Calculated properties

* freestanding (001)-oriented nonpolar Pbcn Hf$_{0.5}$Zr$_{0.5}$O$_2$ thin film with a thickness of 4 cation layers, Miller indices referred to a 5.0 × 5.7 × 5.2 Å cell, alternating Hf and Zr planes, clean surface: r2SCAN+rVV10 (remark: not checked against measurements) cation interlayer distance d_1,2, counted from the surface and averaged over the two sides of the slab 2.552 Å, cation interlayer distance d_2,3, counted from the surface and averaged over the two sides of the slab 2.665 Å
* a free-standing (100) film of 6 cation layers cut from monoclinic (P21/c) ZrO2, with 2 HF taken up on each face per 28 Å² cell: r2SCAN+rVV10 (remark: not checked against measurements) cation interlayer distance d_1,2, counted from the surface and averaged over the two sides of the slab 2.268 Å, cation interlayer distance d_2,3, counted from the surface and averaged over the two sides of the slab 2.801 Å, cation interlayer distance d_3,4, counted from the surface and averaged over the two sides of the slab 2.264 Å
* a free-standing (011) film of 8 cation layers cut from polar orthorhombic (Pmn21) HfO2, indexed on a 3.4 × 5.1 × 3.8 Å cell, bare, faces named by its polarization as cut: r2SCAN+rVV10 (remark: not checked against measurements; the film left that phase as it relaxed, and what it became depends on the search; the phase may yet survive in DFT; a lower form may have been missed) cation sublattice layer spacing L1–L2 (L1 at the positive face of the polarization P) 3.156 Å, cation sublattice layer spacing L2–L3 (L1 at the positive face of the polarization P) 3.143 Å, cation sublattice layer spacing L3–L4 (L1 at the positive face of the polarization P) 3.143 Å, cation sublattice layer spacing L4–L5 (L1 at the positive face of the polarization P) 3.142 Å, cation sublattice layer spacing L5–L6 (L1 at the positive face of the polarization P) 3.143 Å, cation sublattice layer spacing L6–L7 (L1 at the positive face of the polarization P) 3.143 Å